DFT results

monoclinic Y₆P₅ in #12
functional: DFT (r2SCAN)
r2SCAN square-wire resistivity ρ (w = 8 nm, T = 300 K, any SOC correction included): 59.5 μΩ cm
τ_Drude (300 K, r2SCAN, SOC-corrected where applicable): 31.8 fs
phonon contribution to the resistivity at 77 K from Ziman's formula with the r2SCAN functional and any spin-orbit coupling (SOC) correction: 2.57 μΩ cm
Drude plasma frequency calculated with r2SCAN: 2.56 eV
(1/ρ)(dρ/dT) of the phonon-limited resistivity at 300 K in r2SCAN with any SOC correction: 0.390 % per K
ρ_max/ρ_min over directions (r2SCAN, SOC-corrected where applicable): 1.20

YZnGe in P63/mmc
functional: DFT (r2SCAN)
r2SCAN square-wire resistivity ρ (w = 8 nm, T = 300 K, any SOC correction included): 55.1 μΩ cm
τ_Drude (300 K, r2SCAN, SOC-corrected where applicable): 21.7 fs
phonon contribution to the resistivity at 77 K from Ziman's formula with the r2SCAN functional and any spin-orbit coupling (SOC) correction: 5.08 μΩ cm
Drude plasma frequency calculated with r2SCAN: 2.70 eV
(1/ρ)(dρ/dT) of the phonon-limited resistivity at 300 K in r2SCAN with any SOC correction: 0.358 % per K
ρ_max/ρ_min over directions (r2SCAN, SOC-corrected where applicable): 2.37

NbVGeC in P-3m1
functional: DFT (r2SCAN)
r2SCAN square-wire resistivity ρ (w = 8 nm, T = 300 K, any SOC correction included): 42.1 μΩ cm
τ_Drude (300 K, r2SCAN, SOC-corrected where applicable): 8.6 fs
phonon contribution to the resistivity at 77 K from Ziman's formula with the r2SCAN functional and any spin-orbit coupling (SOC) correction: 2.92 μΩ cm
r²SCAN intraband plasma frequency with spin-orbit coupling correction, if any: 4.32 eV
(1/ρ)(dρ/dT) of the phonon-limited resistivity at 300 K in r2SCAN with any SOC correction: 0.426 % per K
resistivity anisotropy ρ_max/ρ_min: 1.49

W-phase YMgZn₂, spin-orbit: if heavy
functional: DFT (r2SCAN)
r2SCAN square-wire resistivity ρ (w = 8 nm, T = 300 K, any SOC correction included): 22.5 μΩ cm